otherwise H-covered Si(110), reaction AsH2C(CH3)3(g) → AsHC(CH3)3* + H* (dissociative adsorption) at two top atoms that surface each other across a trough (bare Si and bare Si), 1.25 nm² cell by RPBE//r2SCAN+rVV10 (remark: r2SCAN+rVV10 missed its lab check on barriers; the saddle covers only part of the step) => activation energy from the start of the reaction path 0.29 eV, ΔE_TS with reactants at infinite separation as reference 0.12 eV, reverse barrier 1.87 eV
amorphous Si40C44H60 (SiC:H, [H] = 42 at.%), reaction Si-H + H2 → Si-H + H2 of one molecule with one Si-H bond, at the bond with the lowest-energy activated complex found by r2SCAN on r2SCAN+rVV10 geometries (remark: barely checked against measurements; the glass is a bond-switching model; probably about 0.2 eV too low, to judge by coupled cluster on molecules) => activation energy relative to the molecule's lowest-energy state next to the bond 2.30 eV
4H-SiC(0001) with bilayer steps and an adsorbed H layer, reaction Al(CH3)3(g) + H* → Al(CH3)2* + CH4(g) (exchange with a surface group; the two bonds swap partners) at a surface C atom at a step's edge, 2.62 nm² slab cell by rev-vdW-DF2//r2SCAN+rVV10 (remark: not checked against measurements) => ΔE‡ (from the adsorbed state) 1.79 eV, ΔE_TS with reactants at infinite separation as reference 1.33 eV, ΔE‡_rev (adsorbed products) 2.06 eV, energetic span δE, max(E_j − E_i) with state j after state i, desorption included 1.79 eV
amorphous Al2O3 with 7.2 OH per nm², reaction triazole → C2H2N3* + H* (by N-H scission; triazole = 1,2,4-triazole), 1.11 nm² cell by HSE06-D3(BJ)//r2SCAN+rVV10 (remark: r2SCAN+rVV10 missed its lab check on barriers; includes a surface proton's move; one patch of a glass that a learned potential made; other bonds change too; the slab has a lower form) => barrier height measured from the adsorbed state 0.86 eV
amorphous TiO2 with 4.1 OH per nm², reaction C5H13O3Si* + H2 → C5H14O3Si + H* at a full inhibitor layer of trimethoxy(propyl)silane (bound by Si(nPr)(OMe)3 + H* → SiC5H13O2* + CH4O; 2.0 per nm²), 1.46 nm² cell by ωB97M-V//r2SCAN+rVV10 (remark: r2SCAN+rVV10 missed its lab check on layers' densities and losses; one patch of a glass that a learned potential made) => barrier height measured from the adsorbed state 1.96 eV, ΔE‡ relative to the separated reactants 1.82 eV, energy of the adsorbed products relative to the separated reactants 1.57 eV, ΔE_rxn (separated reactants → separated products) 2.71 eV, ΔE_des (gaseous product) 1.14 eV
α-cristobalite SiO2(101) with 4.9 single silanols per nm², reaction O-H* + PO(OMe)3 → O-PO(OMe)2* + MeOH (first ligand exchange), 1.63 nm² cell by r2SCAN+rVV10 (remark: this method missed its lab check on barriers) => ΔE‡ (from the adsorbed state) 1.90 eV, ΔE_TS with reactants at infinite separation as reference 0.73 eV, ΔE‡_rev (adsorbed products) 1.82 eV
otherwise hydrogen-covered silicon (001)-(2×1) surface, reaction AsH2C(CH3)3(g) → AsHC(CH3)3* + H* (dissociative adsorption) at the two atoms of one dimer (bare Ge and bare Ge), 2.36 nm² slab cell by rev-vdW-DF2//r2SCAN+rVV10 (remark: r2SCAN+rVV10 missed its lab check on barriers) => ΔE‡ (from the adsorbed state) 0.63 eV, ΔE_TS with reactants at infinite separation as reference -0.46 eV, reverse barrier 1.37 eV
clean (111) facet of Cu, reaction acetone → C3H5O* + H* (by C-H scission), lateral cell area: 0.88 nm² by r2SCAN+rVV10 (remark: this method missed its lab check on barriers) => barrier height measured from the adsorbed state 0.90 eV, ΔE‡ relative to the separated reactants 0.29 eV
hydroxylated monoclinic ZrO2(-111), with 4.5 bridging OH per nm², reaction O-H* + BCl3 → O-BCl2* + HCl (first ligand exchange), 1.33 nm² cell by ωB97M-V//r2SCAN+rVV10 (remark: r2SCAN+rVV10 missed its lab check on barriers) => ΔE‡ (from the adsorbed state) 1.18 eV, ΔE_TS with reactants at infinite separation as reference -1.23 eV, reverse reaction barrier measured from an intermediate 1.73 eV
NH-functionalized TiN(111) with all sites of the next N plane taken by NH, reaction N-H* + SiMe3(NMe2) → N-SiMe3* + HNMe2 (SiMe3(NMe2) = (dimethylamino)trimethylsilane), lateral cell area: 0.93 nm² by RPBE//r2SCAN+rVV10 (remark: r2SCAN+rVV10 missed its lab check on barriers) => barrier height measured from the adsorbed state 3.26 eV, ΔE‡ relative to the separated reactants 3.63 eV
bare Mo(110), reaction Ru(EtCp)(dmpd) → C14H19Ru* + H* (by C-H scission; Ru(EtCp)(dmpd) = (2,4-dimethylpentadienyl)(ethylcyclopentadienyl)ruthenium), 1.12 nm² cell by r2SCAN+rVV10 (remark: this method missed its lab check on barriers; a lower path may exist; crowded by its periodic images; the adsorbed molecule has a nearly broken bond) => barrier height measured from the adsorbed state 0.73 eV
hydrogenated amorphous silicon carbonitride (SiCN:H) with 39% H (modelled as Si36N22C28H54), reaction Si-H + NH3 → Si-NH2 + H2 of one molecule with one Si-H bond, at the bond with the lowest transition state found by PBE0-D3(BJ) on r2SCAN+rVV10 geometries (remark: barely checked against measurements; the glass is a bond-switching model; probably about 0.2 eV too low, to judge by coupled cluster on molecules) => activation energy relative to the molecule's lowest-energy state next to the bond 1.21 eV
amorphous Si3N4, surface groups: 4.3 NH2/nm² + 4.3 NH/nm², reaction [C5H7O2]* + Hf(OtBu)4 → OtBu* + [C5H7O2]Hf(OtBu)3 (Hf(OtBu)4 = tetrakis(tert-butoxo)hafnium) at a full inhibitor layer of acetylacetone (enol) (bound by Hacac + NH2* → C5H7O2* + NH3; 3.4 per nm²), less one molecule per cell,, lateral cell area: 1.16 nm² by HSE06-D3(BJ)//r2SCAN+rVV10 (remark: not checked against measurements; crowded by its periodic images; from a constrained structure, not a true saddle; its edge-sharing tetrahedra may be unusually reactive; one patch of a glass that a learned potential made; the slab has a lower form) => barrier height measured from the adsorbed state 5.31 eV
hydroxylated monoclinic HfO2(-111), with 2.3 terminal OH and 2.3 bridging OH per nm², reaction O-H* + HfBr4 → O-HfBr3* + HBr (first ligand exchange), 1.31 nm² cell by HSE06-D3(BJ)//r2SCAN+rVV10 (remark: r2SCAN+rVV10 missed its lab check on barriers; a lower path may exist; other bonds change too) => ΔE‡ (from the adsorbed state) 0.80 eV, ΔE_TS with reactants at infinite separation as reference -2.39 eV, reverse reaction barrier measured from an intermediate 1.16 eV, energetic span δE, max(E_j − E_i) with state j after state i, desorption included 1.37 eV
otherwise clean germanium (001)-(2×1) surface, reaction GeH2* → Ge* + H2(g) (elimination from an adsorbed fragment; the group's H leaves with one of its own H atoms) bridging the two atoms of one dimer (Ge and Ge), 2.56 nm² slab cell by rev-vdW-DF2//r2SCAN+rVV10 (remark: not checked against measurements; the surface rearranged as it relaxed) => E_act 0.90 eV, ΔE‡_rev (adsorbed products) 0.72 eV
otherwise clean Si(001)-2×1, with one As atom just under the site, reaction H* + H* → H2(g) (recombinative desorption) at neighbouring atoms of two dimers in one row (Si-H and Si-H), 2.36 nm² cell by RPBE//r2SCAN+rVV10 (remark: r2SCAN+rVV10 missed its lab check on barriers; a bare dimer is flat rather than buckled in some state; its electronic state is in doubt; the path was followed in a higher electronic state) => E_act 2.35 eV, ΔE‡_rev (adsorbed products) 0.14 eV